Compound  System  Method  Remark  q_N from Bader analysis before modification, averaged over surface N that will bond to 2 added H [e]  Mean net atomic charge (Bader) after modification, surface N with 2 added H neighbours [e]  Mean N–Nb back-bond length before modification, for back bonds that stay intact, surface N bonded to 2 of the added H [Å]  Mean interatomic distance along intact N–Nb back bonds in the modified surface, for surface N binding 2 added H [Å]
initially bare NbN(100), after adsorbing 5.2 H per nm²  0.78 nm² cell  r²SCAN+rVV10  a rebuilt layer, which a real surface needn't reach  -1.72  -1.33  2.210  2.247